Simulation summary

* SnSi₃ (112̄0) (R3m), 4.1 Å thick hydrogen-passivated film: DFT (PBE) electron affinity 3.1 eV
* rutile SnO₂ (001), d_slab = 6.5 Å: DFT (PBE) electron affinity 6.2 eV; vs observed: SnO2 (P42/mnm): electron affinity 5 eV
* InGaS3 (Cm), (010) surface, 7.7 Å film: HSE06@PBE electron affinity 4.1 eV
* HfSSe (C2/m), sheet, 3 layers: DFT-LDA electron affinity 5.5 eV
* Al₂PSb (010) (Cm), d_slab = 4.1 Å: DFT (PBE) electron affinity 3.7 eV
* HfTiO4 (C2/m), (100) surface, 10.1 Å film: RPBE electron affinity 3.3 eV
* GeO₂, slab cut parallel to the (001) plane, approx. thickness 7 Å, Si instead of the outermost Ge: DFT (PBEsol) electron affinity 7.0 eV
* GeS₂-II (110), d_slab = 9.8 Å: PBEsol+D3(BJ) electron affinity 4.6 eV